r2SCAN+U predicts that Na2CoGaO4 (R-3m) has a field gradient Vzz (Na) of -1.41 ×10²¹ V/m², a field gradient's asymmetry (Na) of 0.00, a quadrupole coupling size (Na) of 3.55 MHz, a highest NQR line (Na) of 1.78 MHz, a field gradient Vzz (Co) of -1.36 ×10²¹ V/m² and a field gradient's asymmetry (Co) of 0.00.
r2SCAN+rVV10 gives triclinic C34H42Cl2N2 (P-1) a field gradient Vzz (N) of -10.6 ×10²¹ V/m², a field gradient's asymmetry (N) of 0.18, a quadrupole coupling size (N) of 5.22 MHz, a highest NQR line (N) of 4.15 MHz, a field gradient Vzz (Cl) of 34.7 ×10²¹ V/m² and a field gradient's asymmetry (Cl) of 0.11.
r2SCAN+U predicts that Cu3Ti2Ta2O12 (C2/m) has a field gradient Vzz (Ti) of -1.25 ×10²¹ V/m², a field gradient's asymmetry (Ti) of 0.74, a quadrupole coupling size (Ti) of 7.47 MHz, a highest NQR line (Ti) of 1.51 MHz, a field gradient Vzz (Ta) of -7.30 ×10²¹ V/m² and a field gradient's asymmetry (Ta) of 0.97.
r²SCAN gives cubic Bi3In5O12 (Ia-3d) a field gradient Vzz (Bi) of -12.8 ×10²¹ V/m², a field gradient's asymmetry (Bi) of 0.47, a quadrupole coupling size (Bi) of 130 MHz, a highest NQR line (Bi) of 21.3 MHz, a field gradient Vzz (O) of 3.65 ×10²¹ V/m² and a field gradient's asymmetry (O) of 0.46.
r²SCAN predicts that rhombohedral Na4TlRh3O8 (R-3m) has a field gradient Vzz (Tl) of 17.7 ×10²¹ V/m², a field gradient's asymmetry (Tl) of 0.00, a field gradient Vzz (Rh) of 4.93 ×10²¹ V/m² and a field gradient's asymmetry (Rh) of 0.28.
r²SCAN gives Cs2PaU3O12 (R-3m) a field gradient Vzz (Cs) of -0.25 ×10²¹ V/m², a field gradient's asymmetry (Cs) of 0.00, a quadrupole coupling size (Cs) of 0.021 MHz and a highest NQR line (Cs) of 0.004 MHz.
r2SCAN+U gives monoclinic CaLaMnCrO6 (Pc) a field gradient Vzz (Cr) of 0.161 ×10²¹ V/m², a field gradient's asymmetry (Cr) of 0.51, a quadrupole coupling size (Cr) of 0.583 MHz and a highest NQR line (Cr) of 0.304 MHz.
r²SCAN gives monoclinic NbWMo (C2/m) a field gradient Vzz (Nb) of 1.83 ×10²¹ V/m², a field gradient's asymmetry (Nb) of 0.57, a quadrupole coupling size (Nb) of 14.2 MHz, a highest NQR line (Nb) of 2.30 MHz, a field gradient Vzz (W) of -4.09 ×10²¹ V/m² and a field gradient's asymmetry (W) of 0.66.
r2SCAN+rVV10 predicts that Pb(NH3)2F2 (C2/m) has a field gradient Vzz (F) of -2.55 ×10²¹ V/m² and a field gradient's asymmetry (F) of 0.62.
r2SCAN+U gives rutile CrO2 a field gradient Vzz (Cr) of -5.43 ×10²¹ V/m², a field gradient's asymmetry (Cr) of 0.07, a quadrupole coupling size (Cr) of 19.7 MHz, a highest NQR line (Cr) of 9.85 MHz, a field gradient Vzz (O) of 2.16 ×10²¹ V/m² and a field gradient's asymmetry (O) of 0.26.
r²SCAN predicts that orthorhombic YNiRh (Imma) has a field gradient Vzz (Rh) of -8.62 ×10²¹ V/m² and a field gradient's asymmetry (Rh) of 0.38.
r2SCAN+rVV10 gives CsAgSe4 (P212121) a field gradient Vzz (Cs) of -4.41 ×10²¹ V/m², a field gradient's asymmetry (Cs) of 0.60, a quadrupole coupling size (Cs) of 0.365 MHz, a highest NQR line (Cs) of 0.075 MHz, a field gradient Vzz (Ag) of 6.30 ×10²¹ V/m² and a field gradient's asymmetry (Ag) of 0.82.
r²SCAN gives ScRhGa2 (Cmcm) a field gradient Vzz (Sc) of -2.95 ×10²¹ V/m², a field gradient's asymmetry (Sc) of 0.73, a quadrupole coupling size (Sc) of 15.7 MHz, a highest NQR line (Sc) of 3.18 MHz, a field gradient Vzz (Rh) of 4.05 ×10²¹ V/m² and a field gradient's asymmetry (Rh) of 0.88.
r²SCAN gives Ni6IrZn (P4/mmm) a field gradient Vzz (Zn) of 0.49 ×10²¹ V/m², a field gradient's asymmetry (Zn) of 0.00, a quadrupole coupling size (Zn) of 1.45 MHz and a highest NQR line (Zn) of 0.434 MHz.
r2SCAN+rVV10 gives trigonal CsTlHfBr6 (P-31c) a field gradient Vzz (Cs) of 3.04 ×10²¹ V/m², a field gradient's asymmetry (Cs) of 0.00, a quadrupole coupling size (Cs) of 0.252 MHz, a highest NQR line (Cs) of 0.054 MHz, a field gradient Vzz (Tl) of 5.86 ×10²¹ V/m² and a field gradient's asymmetry (Tl) of 0.00.
r²SCAN gives orthorhombic LiBi3O4I2 (Amm2) a field gradient Vzz (Li) of 0.28 ×10²¹ V/m², a field gradient's asymmetry (Li) of 0.02, a quadrupole coupling size (Li) of 0.269 MHz, a highest NQR line (Li) of 0.134 MHz, a field gradient Vzz (O) of -5.67 ×10²¹ V/m² and a field gradient's asymmetry (O) of 0.26.
r²SCAN predicts that monoclinic La2NiAgZn (P21/m) has a field gradient Vzz (Zn) of -2.86 ×10²¹ V/m², a field gradient's asymmetry (Zn) of 0.60, a quadrupole coupling size (Zn) of 8.43 MHz and a highest NQR line (Zn) of 2.39 MHz.
r2SCAN+rVV10 gives monoclinic KFeSe2 (C2/c) a field gradient Vzz (Se) of -10.8 ×10²¹ V/m² and a field gradient's asymmetry (Se) of 0.46.
r²SCAN predicts that Cu4AlS4 (I-42m) has a field gradient Vzz (Al) of 0.12 ×10²¹ V/m², a field gradient's asymmetry (Al) of 0.00, a quadrupole coupling size (Al) of 0.442 MHz, a highest NQR line (Al) of 0.132 MHz, a field gradient Vzz (S) of 4.22 ×10²¹ V/m² and a field gradient's asymmetry (S) of 0.04.
r2SCAN+rVV10 gives tetragonal Ag4TiSe4 (I-42m) a field gradient Vzz (Ti) of 0.80 ×10²¹ V/m², a field gradient's asymmetry (Ti) of 0.00, a quadrupole coupling size (Ti) of 4.80 MHz, a highest NQR line (Ti) of 1.03 MHz, a field gradient Vzz (Se) of -1.91 ×10²¹ V/m² and a field gradient's asymmetry (Se) of 0.44.
r2SCAN+U predicts that monoclinic CaAg2CoF6 (P21/c) has a field gradient Vzz (Co) of 9.54 ×10²¹ V/m², a field gradient's asymmetry (Co) of 0.10, a quadrupole coupling size (Co) of 96.9 MHz and a highest NQR line (Co) of 20.7 MHz.
r2SCAN+rVV10 predicts that monoclinic CsCeS2F (P21/m) has a field gradient Vzz (Cs) of -3.72 ×10²¹ V/m², a field gradient's asymmetry (Cs) of 0.03, a quadrupole coupling size (Cs) of 0.308 MHz, a highest NQR line (Cs) of 0.066 MHz, a field gradient Vzz (Ce) of 10.4 ×10²¹ V/m² and a field gradient's asymmetry (Ce) of 0.18.
r²SCAN gives BaGeB2S6 (P1) a field gradient Vzz (Ba) of 3.00 ×10²¹ V/m², a field gradient's asymmetry (Ba) of 0.52, a quadrupole coupling size (Ba) of 17.1 MHz, a highest NQR line (Ba) of 8.92 MHz, a field gradient Vzz (Ge) of -2.70 ×10²¹ V/m² and a field gradient's asymmetry (Ge) of 0.92.
r2SCAN+rVV10 predicts that KAuCl2 (R-3m) has a field gradient Vzz (K) of 0.81 ×10²¹ V/m², a field gradient's asymmetry (K) of 0.00, a quadrupole coupling size (K) of 1.18 MHz, a highest NQR line (K) of 0.589 MHz, a field gradient Vzz (Cl) of 16.7 ×10²¹ V/m² and a field gradient's asymmetry (Cl) of 0.00.